{"compound": "PdPtTe₁₀", "space_group": "P1̄", "method": "LDA", "DOS within ~0.4 eV of E_F [states/eV per atom]": 0.438}
{"compound": "Pt₂ScSrZn", "space_group": "F222", "method": "HSE06", "DOS within ~0.4 eV of E_F [states/eV per atom]": 0.438}